HSE12s gives the thallium hexafluoroantimonate (100) surface in C2/m (d_slab = 7.6 Å) a CBM depth below vacuum of 3.72 eV.
TASK gives the (100) surface of CaMgSi2P4 in I-4 (6.3 Å film) a CBM depth below vacuum of 5.45 eV.
r2SCAN predicts that Ir incorporated on the Rh sublattice in a sheet of RhSbS3 (1 of 8 replaced) has a CBM depth below vacuum of 4.75 eV.
HISS+SOC gives the HgZn4S2Te3 (010) surface in Cm (d_slab = 8.3 Å) a CBM depth below vacuum of 3.36 eV.
LDA gives a nanosheet of cadmium iodide in R-3m (N = 4 layers) a CBM depth below vacuum of 4.03 eV.
HSEsol gives the (010) surface of CsMgTlTe2 in C2/m (7.0 Å film) a CBM depth below vacuum of 2.13 eV.
HISS+SOC gives the BeZnSn2As4 (100) surface in I-4 (d_slab = 5.7 Å) a CBM depth below vacuum of 3.94 eV.
LDA predicts that the (101) surface of BaIn2Te4 in P4/nbm (13.6 Å film) has a CBM depth below vacuum of 4.43 eV.
HISS+SOC predicts that the In4AlP2Sb3 (010) surface in Imm2 (d_slab = 6.6 Å) has a CBM depth below vacuum of 4.48 eV.
HSE06 predicts that the K2HgSeTe (100) surface in P21/m (d_slab = 15.9 Å) has a CBM depth below vacuum of 2.48 eV.
HSE06 predicts that the InGaAs2 (100) surface in P-4m2 (d_slab = 14.5 Å) has a CBM depth below vacuum of 4.01 eV.
optB88-vdW gives the LiAgC2 (11-20) surface in P-6m2 (d_slab = 3.8 Å) a CBM depth below vacuum of 3.73 eV.